Q: What does r2SCAN give for Hf4ZrRu5 (P4/mmm)?
A: The bulk modulus K is 206 GPa.

Q: What does r2SCAN give for Ta₂Ni₃Se₈ (Pbam)?
A: The bulk modulus K is 32 GPa.